* ZnScO (space group P4/mmm): DFT-r2SCAN formation energy -1.93 eV per atom
* Cr<sub>2</sub>CoNi<sub>2</sub>Be<sub>20</sub>Al<sub>5</sub> (space group I-4m2, no. 119): DFT-r2SCAN density ρ 3.58 g/cm3, energy relative to the most stable decomposition products 4 meV/atom, crystal binding energy relative to isolated atoms 4.07 eV per atom, electronic density of states at the Fermi level N(E<sub>F</sub>) 0.19 per eV per atom
* Sr<sub>3</sub>LaWN<sub>5</sub> (space group P2<sub>1</sub>/c, no. 14): DFT-r2SCAN average volume per atom 18.2 A^3/atom
* FePt2Cu (space group P4/mmm): DFT-r2SCAN site magnetic moment (max.) 3.50 μB, saturation magnetic polarisation J<sub>s</sub> 0.00 T, magnitude of the spin polarisation P at the Fermi energy 0.00 %, magnetic energy difference ΔE = E<sub>other</sub> − E<sub>FM</sub> (lowest-energy other order) -142 meV per magnetic atom
* CsPbBi (space group Pnma, no. 62): DFT-r2SCAN average volume per atom 48.6 A^3/atom
* VCoP2 (space group P-3m1): DFT-r2SCAN formation energy -0.68 eV per atom
* YMn2SnSi (space group I4mm): DFT-r2SCAN site magnetic moment (max.) 3.45 μB, saturation magnetic polarisation J<sub>s</sub> 0.00 T, magnitude of the spin polarisation P at the Fermi energy 0.00 %, magnetic energy difference ΔE = E<sub>other</sub> − E<sub>FM</sub> (lowest-energy other order) -15 meV per magnetic atom
* BaFeSn (space group P-1): DFT-r2SCAN (remark: the magnetic order is undecided) magnetic moment 0.91 μB per atom
* Ti<sub>2</sub>NbMo (space group Imm2, no. 44): DFT-r2SCAN shear modulus 51 GPa, modulus of elasticity 137 GPa
* Cd<sub>4</sub>As<sub>2</sub>IF (space group I-42m, no. 121): r2SCAN+rVV10 B<sub>0</sub> 39 GPa
* Bi<sub>2</sub>Mg<sub>10</sub>Te<sub>7</sub> (space group Imm2, no. 44): DFT-HSE06 calculated minimum direct energy gap 2.11 eV
* cadmium diarsenide (CdAs<sub>2</sub>) (space group I4<sub>1</sub>22, no. 98): AFQMC on cohesion (with the RPA's size correction) cohesive energy from auxiliary-field quantum Monte Carlo 2.41 eV per atom, relative correlation contribution to the cohesive energy 70 %
* MnCrSiO<sub>4</sub> (space group P2<sub>1</sub>/c, no. 14): r2SCAN+U site magnetic moment (max.) 4.19 μB, saturation magnetic polarisation J<sub>s</sub> 0.00 T, magnetic energy difference ΔE = E<sub>other</sub> − E<sub>FM</sub> (lowest-energy other order) -37.6 meV per magnetic atom
* CuMoO<sub>2</sub> (space group R-3m, no. 166): r2SCAN+U formation energy -1.44 eV per atom
* vanadium(III) nitride (VN) (space group P6<sub>3</sub>/mmc, no. 194), (10-13) slab: DFT-r2SCAN surface energy per unit area 2.73 J m-2
* ScNb<sub>3</sub>C<sub>3</sub> (space group P1, no. 1): DFT-r2SCAN magnetic moment 0.00 μB per atom
* Sr<sub>2</sub>RhO<sub>5</sub> (space group Pna2<sub>1</sub>, no. 33): DFT-r2SCAN site magnetic moment (max.) 1.16 μB, saturation magnetic polarisation J<sub>s</sub> 0.00 T, magnetic energy difference ΔE = E<sub>other</sub> − E<sub>FM</sub> (lowest-energy other order) -5 meV per magnetic atom
* scandium sesquiselenide (Sc<sub>2</sub>Se<sub>3</sub>) (space group Immm, no. 71): the learned potential PET-MAD, at its own relaxed structure and not DFT's volume after relaxation with a machine learning potential 24.48 A^3/atom, formation energy ΔE<sub>f</sub> with structures relaxed and evaluated by a machine-learned interatomic potential -1.947 eV per atom, formation energy with respect to competing phases, with relaxations and energies from the same ML interatomic potential 33 meV/atom
* Mn<sub>2</sub>TiO<sub>6</sub> (space group P4<sub>2</sub>/mnm, no. 136): DFT-r2SCAN B<sub>0</sub> 246 GPa
* ZrNb2Fe4Ni (space group R3m): DFT-r2SCAN B<sub>0</sub> 162 GPa
* V2SiO4 (space group Pnma), double counting: following, bands: r2scan, kelvin: 600: r2SCAN+DMFT at 600 K, paramagnetic paramagnetic bandgap E<sub>g</sub> calculated with DMFT 3.5 eV, largest long-time local moment (z component, paramagnetic DMFT) 2.95 μB, largest equal-time local moment ⟨m_z²⟩^(1/2) from dynamical mean-field theory (DMFT) 3.01 μB
* TiIn<sub>2</sub>C (space group I4/mmm, no. 139): DFT-r2SCAN formation energy -0.34 eV per atom
* Ba2CaCoFe2F14 (space group C2/c): r2SCAN+U energy lowering from the trial's own spin structure to the most stable one found, whether collinear or non-collinear 0.0 meV per magnetic atom, energy gain of noncollinear order at fixed geometry 0.0 meV per magnetic atom, energy lowering from the most stable collinear to a non-collinear spin structure 0.0 meV per magnetic atom, energy gain of noncoplanar order over the lowest coplanar or collinear state 0.0 meV per magnetic atom, energy of the FM state above the lowest magnetic order (collinear or noncollinear) 17 meV per magnetic atom, net magnetization after relaxing the spin orientations 0.30 T
* Ti3CrCo6Si2 (space group P3m1): DFT-r2SCAN density ρ 6.86 g/cm3, energy relative to the most stable decomposition products 111 meV/atom, crystal binding energy relative to isolated atoms 5.02 eV per atom, electronic density of states at the Fermi level N(E<sub>F</sub>) 0.65 per eV per atom
* SrYGaTe<sub>4</sub> (space group P4<sub>1</sub>22, no. 91): DFT-r2SCAN formation energy -1.21 eV per atom
* La<sub>2</sub>VTe<sub>4</sub> (space group C2/m, no. 12): r2SCAN+rVV10 (remark: the magnetic order is undecided) site magnetic moment (max.) 2.40 μB, saturation magnetic polarisation J<sub>s</sub> 0.00 T, magnitude of the spin polarisation P at the Fermi energy 76 %, magnetic energy difference ΔE = E<sub>other</sub> − E<sub>FM</sub> (lowest-energy other order) -126 meV per magnetic atom
* Pd3Si (space group Pnma): r2SCAN, from the Fermi surface ⟨ħω_p⟩ 2.71 eV
* MnVO<sub>4</sub> (space group P2<sub>1</sub>, no. 4): a test of r2SCAN+U's magnetic order (no splitting calculated) average altermagnetic splitting ⟨ΔE⟩ from HSE06 0.000 eV
* CN<sub>2</sub>S<sub>2</sub>Cl<sub>2</sub> (space group P2<sub>1</sub>/m, no. 11): r2SCAN+D4 formation energy 0.08 eV per atom
* nickel sulphide (NiS) (space group P6<sub>3</sub>/mmc, no. 194): DFT-r2SCAN B<sub>0</sub> 111 GPa; vs experiment: NiS (NiAs type, P63/mmc): bulk modulus 156 GPa (isothermal, powder XRD)
* Ti<sub>4</sub>Fe<sub>3</sub>Pd<sub>4</sub>Sn<sub>4</sub> (space group P-43m, no. 215), (1 0 0) slab: DFT-r2SCAN surface energy per unit area 1.57 J m-2
* InNbWN<sub>4</sub> (space group Cm, no. 8): DFT-r2SCAN average volume per atom 12.5 A^3/atom